Formula; Symmetry; Functional; V/N [Å³ per atom]
PdRuFe2; Pmmm, no. 47; PET-OMat-S (machine-learned potential); 13